The (10-10) surface of Co2Sc (P6_3/mmc, #194) (8.2 Å film) was studied in HSE06, where its density of states within about 0.2 eV of the Fermi level equals 0.306 states/eV per atom, its spin polarisation near the Fermi level equals 11.22 % and its largest spin moment on one atom equals 2.122 μB. Within mBEEF, vanadium(II) selenide (VSe) (Cmcm, #63) is found to have a largest spin moment on one atom of 2.536 μB. The (100) surface of BaBiSbZn (I4/mmm, #139) (9.1 Å film) was studied in PBEsol, where its density of states within about 0.2 eV of the Fermi level equals 0.240 states/eV per atom. The (10-10) surface of CdSnYb (P-62m, #189) (19.4 Å film) was studied in r2SCAN, where its surface energy equals 0.93 J/m². The (11-20) surface of Co2GeMn2Si (P-6m2, #187) (6.0 Å film) was studied in PBEsol, where its theoretical band gap equals 0.00 eV. Within optB86b-vdW, the (110) surface of AuSn4 (I4_1/a, #88) (4.4 Å film) is found to have a work function of 4.39 eV. Within mBEEF, F on the O site in La4O (Pm-3m, #221) (25% F) is found to have a density of states within about 0.4 eV of the Fermi level of 1.084 states/eV per atom. Hf5Mo6Ti3 (Pm, #6) was studied in PET-MAD-S 1.6 (machine-learned potential), where its energy of mixing from Ti4Mo3 and Hf4Mo3 in the R-3m structure equals 13.63 meV/atom. The (110) surface of MoNiTi4 (P4/mmm, #123) (8.7 Å film) was studied in r2SCAN, where its density of states within about 0.2 eV of the Fermi level equals 1.258 states/eV per atom. The (11-20) surface of As2HfMg (R3m, #160) (7.6 Å film) was studied in PBEsol, where its surface energy equals 0.99 J/m². Ge substituting for Al in Ir3RhAl4 (I4/mmm) (1 in 16) was studied in MACE-MPA-0 (machine-learned potential), where its substitution energy equals 1.94 eV. The (100) surface of wurtzite-derived beryllium silicon nitride (12.4 Å film) was studied in HSE06, where its ionization potential equals 6.52 eV. S on the Se site in CdGaInSe2Te2 (C2, #5) (1 in 10) was studied in r2SCAN, where its lattice constant a equals 8.555 Å, its lattice constant b equals 11.43 Å, its lattice constant c equals 6.147 Å, its mean distance from the doped site to its 3 nearest neighbours equals 2.468 Å and its change in volume per atom equals -0.573 %. Within r2SCAN+SOC, the neutral Si vacancy (site 2 of 2) in Ge2Si2TaTi3 (Pmm2, #25) (32-atom cell, from the pure elements) (remark: doubtful: it includes the strain energy of another functional's geometry) is found to have a formation energy of 2.13 eV. Pt on the Fe site (next to 3 Fe and 5 Si) in Fe11Si5 (Pm-3m, #221) (1 in 22) was studied in HSE06 (remark: doubtful: the cells may differ in a second way, such as a distortion that only some of them made, so their differences needn't come from the stated change), where its density of states within about 0.4 eV of the Fermi level equals 0.294 states/eV per atom, its spin polarisation near the Fermi level equals -22.62 % and its net spin moment of the cell equals 55.07 μB. Within HSE06, AuSbTe (C2/c, #15) is found to have a shortest distance between two atoms of 2.703 Å. The (100) surface of AgBO4Zn2 (I-42m, #121) (9.5 Å film) was studied in PBEsol, where its electron affinity equals 5.76 eV. The (11-20) surface of CaZnGe (P63/mmc) (6.4 Å film) was studied in vdW-DF3-opt1 (remark: doubtful: it includes the strain energy of another functional's geometry), where its surface energy equals 1.21 J/m². AlB2GeHf4 (Amm2, #38) was studied in PET-OMat-S (machine-learned potential), where its volume equals 17.5 Å³ per atom. The (001) surface of SrGeSe3 (C2/m) (9.4 Å film) was studied in PET-MAD-S 1.6 (machine-learned potential), where its surface energy equals 0.20 J/m². Ba2CuZn7 (P-4m2, #115) was studied in vdW-DF3-opt2 (remark: doubtful: it relaxed to a cell whose proportions differ from the given one's by over 8%), where its formation energy equals -0.19 eV per atom. The (101) surface of AgFPbSe (P4/nmm, #129) (11.2 Å film) was studied in HSE06, where its theoretical band gap equals 1.81 eV. Within r2SCAN+rVV10, a 2D slab of AlCrSe3 (Cmc2_1, #36) (1 layer) is found to have a net magnetic moment of 0.60 μB per atom. Within r2SCAN, BN4Zr5 (I4/m, #87) is found to have a density of 6.919 g/cm³, a mean distance to the nearest neighbour of 2.306 Å, a lattice constant a of 7.361 Å, a lattice constant c of 4.632 Å and a mean distance from Zr to its 6 nearest neighbours of 2.324 Å.